Computed values

At the r2SCAN+rVV10 level, the reaction O-SiH2Me* + H2O → O-SiHMe(OH)* + H2 (co-reactant's ligand exchange; following O-H* + SiH3Me → O-SiH2Me* + H2; the grafted Si is bonded to one O of the surface) on amorphous SiO2 with 4.1 × 10¹⁴ OH groups/cm² (1.45 nm² surface cell) (remark: not checked against measurements; one patch of a glass that a learned potential made) shows an adsorption energy E_ads of the reactant (negative = exothermic) of -0.70 eV, a net energy change from isolated reactants to isolated products of -1.30 eV, a net energy change from isolated reactants to isolated products at the most favorable site examined of -1.37 eV, a relative energy of the adsorbed product state before desorption (separated reactants = 0) of -1.34 eV and an E_des of the gas-phase product of 0.03 eV.
According to r2SCAN+rVV10//rev-vdW-DF2, the reaction CoCp(CO)2* → Co(cyclo[CCHCHCHCH])(CO)2* + H* on Co/Si-terminated CoSi2(110) (remark: this method puts whole depositions too far uphill) has a reaction energy E_rxn, non-interacting separate adsorbates of -0.61 eV.
According to HSE06 ΔSCF on r2SCAN+rVV10 geometries, an F atom (in C4F5; bonded to C; F-C 1.29 Å; one of 3 alike) of reacted octafluorocyclobutane (split into C4F5 (on N and Si) and 3 × F (on Si)) on pristine β-Si3N4(0001) (surface coverage 0.67 nm⁻²) (remark: not checked against measurements; the surface is metastable, as it has a lower form; other products may be lower) has a F 1s XPS chemical shift referenced to the F atom bonded to C in the free C4F8 molecule of -0.67 eV.
At the PBEsol ΔSCF on HSE06 geometries level, an O atom (bonded to 2 Si at 1.69 to 1.73 Å and 1 Al at 1.92 Å; 5.0 Å from the defect's centre; 2.6 Å into the amorphous SiO2 from the interface) at an O vacancy (charge +2; 0.5 Å into the amorphous Al2O3 from the interface) in a stack of a-Al2O3 on a-SiO2 (remark: atoms' shifts narrowly missed their lab check; one small model of the interface; includes a wider rearrangement of the stack) shows a defect-induced shift in the O 1s binding energy of the same atom of 2.20 eV, an initial-state contribution to the O 1s core-level shift relative to the same atom without the defect of 2.46 eV and a final-state contribution to the O 1s core-level shift relative to the same atom without the defect of -0.26 eV.
At the RPBE//rev-vdW-DF2 level, the reaction Hf(N(CH3)2)4* + H* → Hf(N(CH3)2)3* + HN(CH3)2* on Si-terminated HfSi(210) (axes b < c < a) (remark: this method puts whole depositions too far uphill) shows a reaction energy E_rxn, non-interacting separate adsorbates of -1.49 eV.
According to PBEsol on r2SCAN+rVV10 geometries, a slab model of the antipolar orthorhombic Pbca Hf0.5Zr0.5O2 (010) surface (free-standing, 6 cation layers) (indices in the a, b, c = 10.0, 5.2, 5.1 Å setting, Hf/Zr alternating plane by plane, after adsorption of 2 HF per side per 51 Å² cell) (remark: not checked against measurements; sensitive to the arrangement of H) has a magnitude of the vacuum-level offset between the two faces of 0.06 eV.
According to RPBE//rev-vdW-DF2, the reaction Rh(CH2CHCHCH2)(Cp)* + H* → Rh(CH2CHCHCH2)* + CpH* on Rh(111) precovered with 12.7 H per nm² (1.57 nm² surface supercell) (remark: an adsorbate's ring lies on the surface, and has nearly left its metal; an adsorbed state may be short-lived; the barrier may be too low, as DFT didn't follow the whole path) has an E_act vs. separately adsorbed reactants of 0.69 eV.
At the ωB97M-V/SMD//B3LYP-D4 level, Si–O scission in Si(OH)3-OH(aq) by F⁻(aq) (associative pathway, 4 additional explicit waters, etchant concentration 1 mol/L) (remark: this method missed its lab check) shows a G(reactant complex) − G(separated reactants) at 25 °C of 5.6 kJ mol⁻¹, a relative Gibbs energy of TS1 (Si-F formation, 25 °C, separated reactants taken as zero) of 31.9 kJ mol⁻¹, a Gibbs free energy of the intermediate (adduct) relative to the separated reactants at 25 °C of 22.6 kJ mol⁻¹, a ΔG(separated reactants → TS2) for Si–O bond cleavage with transfer of hydrogen at 25 °C of 70.9 kJ mol⁻¹ and a Gibbs energy ΔG of the post-reactive complex relative to the reactants at infinite separation (25 °C) of 23.0 kJ mol⁻¹.